{"formula": "amorphous InGaZnO4 of low density (5.24 g/cm³)", "case": "O atom (bonded to 2 In and 2 Zn at 1.96 to 2.21 Å), defect-free, quenched sample 2", "xc": "HSE06 on r²SCAN geometries", "remark": "such values missed their lab check; a learned potential made the glass", "C_Q (e²qQ/h) of ¹⁷O [MHz]": -1.94}
{"formula": "gaseous VI3", "case": "name: vanadium triiodide", "xc": "ωB97M-V//ωB97X-D3(BJ)", "remark": "not checked against measurements; unsure, as CCSD(T) disagrees", "adiabatic ionisation energy [eV]": 8.79, "adiabatic EA [eV]": 3.66}
{"formula": "α-quartz SiO2(0001) slab with a geminal hydroxyl coverage of 9.7 OH/nm²", "case": "ordered monolayer of the silanetriol C11H26O3Si (O-H* + R-Si(OH)3 → O-Si(OH)2R* + H2O, R = undecyl)", "xc": "r²SCAN+rVV10 on rev-vdW-DF2 geometries", "remark": "this kind of calculation missed its lab check; the silanes aren't cross-linked; at one density or more, includes a rearrangement of the surface", "more stable of the coverages 3.25 and 4.87 by energy per molecule [molecules/nm²]": 4.87}
{"formula": "clean monoclinic HfO2(-111)", "case": "reaction HfCl3* → HfCl2* + Cl* (further dissociation; following HfCl4 → HfCl3* + Cl*; the grafted Hf is bonded to two O of the surface), surface supercell of 1.31 nm²", "xc": "rev-vdW-DF2//r²SCAN+rVV10", "remark": "not checked against measurements; the initial surface has a lower form", "reaction energy [eV]": 0.39, "ΔE_rxn, product at the best site found [eV]": 0.27}
{"formula": "Si(100)-(2×1), with one H on each dimer atom", "case": "reaction Mo(MeCp)(CO)2(NO) → MoC8H7NO3* (in which the surface's Si-Si bond parts; Mo(MeCp)(CO)2(NO) = dicarbonyl(methylcyclopentadienyl)(nitrosyl)molybdenum), 1.18 nm² cell", "xc": "rev-vdW-DF2//r²SCAN+rVV10", "remark": "not checked against measurements; other bonds change too", "reaction energy to the adsorbed products, relative to the separated reactants [eV]": -0.68}
{"formula": "initially bare Ru(0001), after adsorbing 4.0 S per nm²", "case": "0.76 nm² cell", "xc": "r²SCAN+rVV10", "mean Bader charge (added S bonded to 3 Ru, in an hcp hollow) [e]": -0.52, "mean S-Ru bond length (added S bonded to 3 Ru, in an hcp hollow) [Å]": 2.309}
{"formula": "2H-WS2 (P63/mmc) substitutionally doped with chlorine to 5.7×10²⁰ cm⁻³ (1.56% of the sulfur sites)", "case": "non-SOC calculation, bulk layered phase, ordered array of charge-neutral dopants, undoped lattice constants from r2SCAN+rVV10", "xc": "TASK on r²SCAN+rVV10 geometries", "remark": "not checked against measurements; its carriers are neither clearly free nor bound; the conduction band edge is ill-defined", "shift on doping of the fourth-lowest level into which the conduction band edge splits (majority spin) [eV]": 0.130, "spectral weight of the fourth-lowest level into which the conduction band edge splits (majority spin) [%]": 10}
{"formula": "clean molybdenum (110) surface", "case": "reaction [C5H4N]* + HfCl4 → Cl* + [C5H4N]HfCl3* at a full inhibitor layer of pyridine (bound by pyridine → C5H4N* + ½ H2; 4.6 per nm²), supercell area of 1.54 nm²", "xc": "r²SCAN+rVV10", "q_B(reacting Mo, TS) from Bader charge analysis [e]": 0.41, "q_B(reacting N, TS) from Bader charge analysis [e]": -1.20, "q_B(reacting Hf, TS) from Bader charge analysis [e]": 2.32, "q_B(reacting Cl, TS) from Bader charge analysis [e]": -0.62}
{"formula": "cubic Y2O3", "case": "complex formed by a fluorine dopant on an oxygen site and a fluorine dopant on an oxygen site, global-minimum configuration found for each charge state", "xc": "HSE06 hybrid DFT", "remark": "not checked against measurements", "hydrostatic strain-induced shift in formation energy for charge state q = 0 at ΔV/V = -1.5% [meV]": 77, "hydrostatic strain-induced shift in formation energy for charge state q = 0 at ΔV/V = +1.5% [meV]": -79, "change in defect formation energy at -2% biaxial strain in the (001) plane, most favorable orientation, charge state 0 [meV]": 93, "change in defect formation energy at +2% biaxial strain in the (001) plane, most favorable orientation, charge state 0 [meV]": -123, "ΔE_form (-1% strain, uniaxial stress ∥ [110], q = 0, most stable orientation) [meV]": 9, "ΔE_form (+1% strain, uniaxial stress ∥ [110], q = 0, most stable orientation) [meV]": -35}